Calculated properties

r2SCAN predicts that the (110) surface of CaHf4Zn5 [P4/mmm] (7.0 Å film) has a mean distance to the nearest neighbour of 2.814 Å, a distance between the film's outermost nuclei of 5.680 Å and a shortest distance between two atoms of 2.720 Å.
r2SCAN predicts that the (001) surface of WAlO4 [P21/c] (10.0 Å film) has a mean distance to the nearest neighbour of 1.855 Å, a distance between the film's outermost nuclei of 8.994 Å and a shortest distance between two atoms of 1.792 Å.